| formula | system | functional | remark | result |
|---|---|---|---|---|
| clean (110) facet of Cu | reaction MoCl5 → MoCl5* (between the inhibitors) at a full inhibitor layer of butanethiol (bound by BuSH → C4H9S* + ½ H2; 5.6 per nm²), less one molecule per cell,, 1.08 nm² cell | r2SCAN+rVV10 | not checked against measurements; the inhibitors move aside, over an unknown barrier; the top may be a constrained point on the way into the layer | energy of the transition state with respect to the separated reactants -1.32 eV |
| aminated (001) surface of monoclinic HfO2 with bridging NH2 and OH densities of 3.8 and 3.8 nm⁻², respectively | reaction [C6H6N]* + MoO2Cl2 → Cl* + [C6H6N]MoO2Cl at a full inhibitor layer of aniline (bound by aniline + NH2* → C6H6N* + NH3; 3.8 per nm²), 1.06 nm² cell | rev-vdW-DF2//r2SCAN+rVV10 | not checked against measurements; the slab has a lower form | ΔEr for forming the adsorbed products from the non-interacting reactants -0.01 eV; ΔE_rxn (separated reactants → separated products) 0.60 eV |
| SiOCH model surface of methylated a-SiO2 (2.8 Si-CH3/nm², 1.4 OH/nm²) | reaction OH* + Si(nBu)(OH)3 → C4H11O3Si* + H2O (Si(nBu)(OH)3 = butyltrihydroxysilane), 1.45 nm² cell, gas at 10 Pa | transition-state theory on optB88-vdW//r2SCAN+rVV10 | r2SCAN+rVV10 missed its lab check on sticking probabilities; one patch of a glass that a learned potential made; the slab may have a lower form | log10 of the surface reaction rate constant relative to the adsorbed state, k in s⁻¹, T = 250 °C -2.4 |
| Si(100) (2×1) reconstructed surface with every dimer atom capped by one Cl | bis(ethylbenzene)molybdenum adsorbed, 1.18 nm² cell | r2SCAN+rVV10 | an electron probably moves on adsorption | d_min(H_molecule–Cl_surface) 2.81 angstrom |
| clean (0001) facet of Ru | bis(ethylcyclopentadienyl)ruthenium adsorbed on a full inhibitor layer of pinacolborane (bound by HBpin → BC6H12O2* + ½ H2; 2.5 per nm²), less one molecule per cell,, 1.57 nm² cell | transition-state theory on rev-vdW-DF2//r2SCAN+rVV10 | not checked against measurements; with estimated vibrations | 150 °C rate constant for desorption as the intact molecule, as log10(k/s⁻¹) 12.6 |
| clean (110) facet of W | reaction Mo(NtBu)2(NMe2)2 → Mo(NtBu)2(NMe2)* + NMe2* (Mo(NtBu)2(NMe2)2 = bis(tert-butylimido)bis(dimethylamido)molybdenum) at a full inhibitor layer of aniline (bound by aniline → C6H6N* + ½ H2; 2.7 per nm²), 1.48 nm² cell | rev-vdW-DF2//r2SCAN+rVV10 | not checked against measurements | energy of the transition state with respect to the separated reactants 1.66 eV; activation energy Ea referenced to the adsorbed state 2.57 eV; change in transition-state energy due to the inhibitor (inhibited − uninhibited, most favorable site on each) 6.41 eV; ΔEr for forming the adsorbed products from the non-interacting reactants -0.04 eV |
| clean (100)-oriented TiN surface | reaction Ru(tmm)(CO)3 → Ru(tmm)(CO)2* + CO* (Ru(tmm)(CO)3 = tricarbonyl(trimethylenemethane)ruthenium) at a full inhibitor layer of 1,3-diisopropylimidazol-2-ylidene (bound by IiPr → C9H15N2* + ½ H2; 1.7 per nm²), 1.78 nm² cell, gas at 10 Pa | transition-state theory on r2SCAN+rVV10 | not checked against measurements; from a constrained structure, not a true saddle; its electronic state is in doubt; with estimated vibrations | Arrhenius activation energy of the surface reaction starting from the adsorbed state at 250 °C 1.03 eV; log10 A (s⁻¹), reaction from the adsorbed state, 250 °C 13.1; log10 of the surface reaction rate constant relative to the adsorbed state, k in s⁻¹, T = 250 °C 3.2; log10 of the back-reaction rate constant in s⁻¹ at 250 °C 9.5; log10 of the forward rate per site in s⁻¹ at 250 °C, ignoring the reverse reaction -3.6 |
| Si0.5Ge0.5(100)(2×1) at 1 ML H coverage (one H on each dimer atom) | reaction MoOCl4 → MoOCl3* + Cl* (opening one of the surface's Si-Ge bonds), 1.22 nm² cell, gas at 10 Pa | transition-state theory on optB88-vdW//r2SCAN+rVV10 | r2SCAN+rVV10 missed its lab check on sticking probabilities; a lower path may exist; a spin crossing wasn't calculated; a structure isn't fully relaxed; an electron probably moves on adsorption; its electronic state is in doubt; one random arrangement of the alloy; other bonds change too; with estimated vibrations | log10 of the surface reaction rate constant relative to the adsorbed state, k in s⁻¹, T = 250 °C 3.5 |
| Ge(100) (2×1) reconstructed surface with every dimer atom capped by one H | tetrakis(dimethylamido)hafnium adsorbed, 1.28 nm² cell | transition-state theory on r2SCAN+rVV10 | not checked against measurements | 150 °C rate constant for desorption as the intact molecule, as log10(k/s⁻¹) 11.8 |
| β-Si3N4(0001) with 6.0 OH and 6.0 NH per nm², carrying the product of O-H* + RuCp2 → O-Ru(C5H5)* + CpH | H2 adsorbed, 1.50 nm² cell | transition-state theory on HSE06-D3(BJ)//r2SCAN+rVV10 | not checked against measurements; the slab has a lower form | Arrhenius activation energy Ea,des for desorption of the intact molecule, T = 250 °C 0.54 eV; 150 °C rate constant for desorption as the intact molecule, as log10(k/s⁻¹) 8.9; 250 °C rate constant for desorption as the intact molecule, as log10(k/s⁻¹) 10.1; 350 °C rate constant for desorption as the intact molecule, as log10(k/s⁻¹) 10.9; 450 °C rate constant for desorption as the intact molecule, as log10(k/s⁻¹) 11.5 |
| OH-terminated 4H-SiC(0001) (one OH per surface Si atom) | (1-ethyl-1,4-cyclohexadiene)(ethylbenzene)ruthenium adsorbed, 0.98 nm² cell | HSE06-D3(BJ)//r2SCAN+rVV10 | not checked against measurements; crowded by its periodic images; on the hexagonally stacked one of this polytype's two terraces | adsorption energy of the intact molecule, negative when bound -0.93 eV |
| wurtzite CoO(0001) with 5.7 bridging OH per nm² (a model of native cobalt oxide) | reaction MoO2Cl2 → MoO2Cl2* (between the inhibitors) at a full inhibitor layer of 3-hexyne (bound by hexyne + H* → C6H11*; 2.8 per nm²), less one molecule per cell,, 1.40 nm² cell | rev-vdW-DF2//r2SCAN+rVV10 | not checked against measurements; a surface atom is drawn up, over an unknown barrier; the reference layer relaxed to a lower form; this method nearly closes the oxide's gap | ΔEr for forming the adsorbed products from the non-interacting reactants -1.81 eV |
| (0001) facet of hexagonal La2O3 bearing 10.0 hydroxyl (OH) groups per square nanometer | reaction [C6H6N]* + Ru(EtCp)2 → EtCp* + [C6H6N]Ru(EtCp) (Ru(EtCp)2 = bis(ethylcyclopentadienyl)ruthenium) at a full inhibitor layer of aniline (bound by aniline + OH* → C6H6N* + H2O; 3.3 per nm²), less one molecule per cell,, 1.20 nm² cell, gas at 10 Pa | transition-state theory on ωB97M-V//r2SCAN+rVV10 | not checked against measurements; from a constrained structure, not a true saddle; the constraint may raise the top; the slab has a lower form; the surface has many forms, and lower ones may exist; the true top may be higher; with estimated vibrations | log10 of the surface reaction rate constant relative to the adsorbed state, k in s⁻¹, T = 250 °C -29.4 |
| bare Pt(111) | reaction [C4H7O]* + MoCl5 → Cl* + [C4H7O]MoCl4* at a full inhibitor layer of butanal (bound by butanal → C4H7O* + ½ H2; 5.4 per nm²), 1.67 nm² cell, gas at 10 Pa | transition-state theory on optB88-vdW//r2SCAN+rVV10 | not checked against measurements; an unconfirmed saddle; the adsorbed precursor is ionized, so this holds only at about one per cell; the reference layer relaxed to a lower form; with estimated vibrations | log10 of the surface reaction rate constant relative to the adsorbed state, k in s⁻¹, T = 400 °C -5.5 |
| AlN(0001), with NH2 on three in four of the top Al atoms and NH3 on the rest, carrying the product of Mo(PhEt)2 → Mo(PhEt)* + PhEt | reaction Mo(PhEt)* + H2 → Mo(H2)* + PhEt (with the co-reactant's H-H bond parted), 1.00 nm² cell, gas at 10 Pa | transition-state theory on optB88-vdW//r2SCAN+rVV10 | not checked against measurements; a lower path may exist; from a constrained structure, not a true saddle; its electronic state is in doubt; the polar slab has an unscreened field; the precursor's own reaction is doubtful; with estimated vibrations | Arrhenius activation energy of the surface reaction starting from the adsorbed state at 250 °C 1.16 eV; log10 of the surface reaction rate constant relative to the adsorbed state, k in s⁻¹, T = 250 °C 0.5; log10 of the reactive uptake coefficient at 250 °C -15.8 |
| clean (111) facet of Rh | reaction Ru(EtCp)2 → C14H17Ru* + H* (by C-H scission; Ru(EtCp)2 = bis(ethylcyclopentadienyl)ruthenium) at a full inhibitor layer of (dimethylamino)trimethylsilane (bound by SiMe3(NMe2) → SiC5H14N* + ½ H2; 2.0 per nm²), less one molecule per cell,, 0.99 nm² cell | optB88-vdW//r2SCAN+rVV10 | not checked against measurements; its electronic state is in doubt; r2SCAN+rVV10's magnetism here may be an artefact | energy of the transition state with respect to the separated reactants -0.36 eV; change in transition-state energy due to the inhibitor (inhibited − uninhibited, most favorable site on each) 1.01 eV; ΔEr for forming the adsorbed products from the non-interacting reactants -1.09 eV |
| clean (110) facet of Mo | reaction CH3O3S* + H2 → MeSO3H + H* at a full inhibitor layer of methanesulfonic acid (bound by MeSO3H → CH3SO3* + ½ H2; 5.9 per nm²), 1.54 nm² cell, gas at 10 Pa | transition-state theory on rev-vdW-DF2//r2SCAN+rVV10 | r2SCAN+rVV10 missed its lab check on layers' densities and losses; a higher saddle may lie on the way; an unconfirmed saddle; with estimated vibrations | Arrhenius activation energy of the surface reaction starting from the adsorbed state at 250 °C 1.06 eV; log10 of the surface reaction rate constant relative to the adsorbed state, k in s⁻¹, T = 250 °C 4.2; log10 of the back-reaction rate constant in s⁻¹ at 250 °C 8.0; log10 of the reactive uptake coefficient at 250 °C -10.4 |
| bare Ru(0001) versus β-Si3N4(0001) with 6.0 Cl and 6.0 NH per nm² | initial uptake of tricarbonyl(trimethylenemethane)ruthenium with no inhibitor, precursor at 10 Pa | transition-state theory on optB88-vdW//r2SCAN+rVV10 (no better than guessing on published processes) | r2SCAN+rVV10 missed its lab check on sticking probabilities; first steps on ideal surfaces, not a film's selectivity; this approach missed its lab check on selectivity; uptake on Ru(0001) may be too high | log10 uptake-rate ratio, Ru(0001) vs. Cl-terminated Si3N4, at 150 °C 19.1; log10 uptake-rate ratio, Ru(0001) vs. Cl-terminated Si3N4, at 250 °C 16.1; log10 uptake-rate ratio, Ru(0001) vs. Cl-terminated Si3N4, at 350 °C 14.0 |
| amorphous Si2N2O with 1.7 NH2, 3.4 OH and 3.4 NH per nm² | reaction N-H* + Ru(EtCp)2 → N-Ru(EtCp)* + EtCpH (Ru(EtCp)2 = bis(ethylcyclopentadienyl)ruthenium) at a full inhibitor layer of (dimethylamino)trimethylsilane (bound by SiMe3(NMe2) + H* → SiC3H9* + C2H7N; 2.5 per nm²), 1.18 nm² cell | rev-vdW-DF2//r2SCAN+rVV10 | not checked against measurements; its edge-sharing tetrahedra may be unusually reactive; one patch of a glass that a learned potential made; the slab has a lower form | ΔEr for forming the adsorbed products from the non-interacting reactants 2.48 eV; ΔE_rxn (separated reactants → separated products) 2.87 eV |
| amorphous TiO2 with 4.1 OH per nm² after the reaction O-H* + MoCp2H2 → O-MoH(C5H5)2* + H2 | H2 adsorbed, 1.46 nm² cell, gas at 10 Pa | transition-state theory on optB88-vdW//r2SCAN+rVV10 | not checked against measurements; one patch of a glass that a learned potential made | common logarithm of the fraction of sites occupied by the intact molecule at equilibrium at 250 °C, disregarding reactions -6.9 |
| bare WC(0001), W termination | bis(ethylcyclopentadienyl)ruthenium adsorbed on a full inhibitor layer of (dimethylamino)trimethylsilane (bound by SiMe3(NMe2) → SiC4H12N* + CH3*; 1.1 per nm²), 0.88 nm² cell, gas at 10 Pa | transition-state theory on r2SCAN+rVV10 | not checked against measurements; crowded by its periodic images; with estimated vibrations | common logarithm of the fraction of sites occupied by the intact molecule at equilibrium at 250 °C, disregarding reactions -5.8 |
| hydroxylated monoclinic ZrO2(-111), with 4.5 bridging OH per nm², carrying the product of O-H* + MoCp2H2 → O-MoH2(C5H5)* + CpH | reaction MoH2(C5H5)* + H2 → MoH3* + CpH, 1.33 nm² cell | HSE06-D3(BJ)//r2SCAN+rVV10 | not checked against measurements; the saddle covers only part of the step | activation energy Ea referenced to the adsorbed state 0.56 eV; energy of the transition state with respect to the separated reactants 0.39 eV; max ΔE‡ from a minimum on the path 0.60 eV |
| amorphous Al2O3 with 7.2 OH per nm² | reaction [C6H5N]H* + InCp → [C6H5N]In* + CpH (InCp = (cyclopentadienyl)indium) at a full inhibitor layer of aniline (bound by aniline + OH* → C6H6N* + H2O; 4.5 per nm²), 1.11 nm² cell | rev-vdW-DF2//r2SCAN+rVV10 | not checked against measurements; from a constrained structure, not a true saddle; one patch of a glass that a learned potential made; the slab has a lower form | energy of the transition state with respect to the separated reactants 3.57 eV; activation energy Ea referenced to the adsorbed state 3.87 eV |
| bare TiN(100) versus amorphous SiO2 with 4.1 OH per nm² | initial uptake of (cyclopentadienyl)tris(dimethylamido)zirconium with no inhibitor, precursor at 10 Pa | transition-state theory on rev-vdW-DF2//r2SCAN+rVV10 (no better than guessing on published processes) | this method missed its lab check on sticking probabilities; first steps on ideal surfaces, not a film's selectivity; one patch of a glass that a learned potential made; the limits are for a further step that takes 1 s or no time; the slab has a lower form; this approach missed its lab check on selectivity; uptake on SiO2 may be too high; uptake on TiN(100) may be too high | lower bound on log₁₀(r_TiN(100)/r_SiO2) at 350 °C -3.7; upper end of the estimated range of log10 of the TiN(100)-to-SiO2 uptake rate ratio at 350 °C -2.7 |
| GaN(0001) with a mixed 3:1 OH:H2O termination, one group on every top Ga atom | reaction MoCl5 → MoCl5* (in which the surface's O-H bond parts), 1.05 nm² cell, gas at 10 Pa | transition-state theory on optB88-vdW//r2SCAN+rVV10 | r2SCAN+rVV10 missed its lab check on sticking probabilities; a lower, reacted state exists; from a constrained structure, not a true saddle; includes a surface proton's move; the polar slab has an unscreened field; the product can fall back, so it assumes a further step that takes 1 s; the slab has a lower form; with estimated vibrations | log10(net TOF / s⁻¹) at 150 °C, without competing reactions -4.9; log10(net TOF / s⁻¹) at 250 °C, without competing reactions -4.0; log10(net TOF / s⁻¹) at 350 °C, without competing reactions -4.5; log10(net TOF / s⁻¹) at 450 °C, without competing reactions -6.1 |
| Cu2O(100) with 5.6 bridging OH per nm² (a model of copper's native oxide), carrying the product of Ru(C6H6)(chd) → C12H13Ru* + H* (by C-H scission, and then H2O leaves to the gas, taking the surface's OH with it) | reaction Ru(chd)(C6H5)* + H2 → Ru(C6H5)(H2)* + chd (with the co-reactant's H-H bond parted), 1.43 nm² cell, gas at 10 Pa | transition-state theory on optB88-vdW//r2SCAN+rVV10 | not checked against measurements; the precursor's own reaction is doubtful; with estimated vibrations | Arrhenius activation energy for desorption of the gaseous product at 250 °C 0.71 eV; log10 k_des (k_des in s⁻¹) for the gaseous product at 250 °C 9.3 |